{"formula": "In₄Mn₃Cl₁₀", "sg": "I4/mmm", "xc": "r2SCAN+U+rVV10", "⟨V_Bader⟩(Mn) [Å³]": 10.7, "⟨V_Bader⟩(In) [Å³]": 30.6, "⟨V_Bader⟩(Cl) [Å³]": 28.5}
{"formula": "ZnAu₂La", "sg": "Pnma", "xc": "r2SCAN meta-GGA", "n(Zn 3d) per atom summed over filled states": 10, "band center ε_3d − EF of occupied Zn states [eV]": -7.62}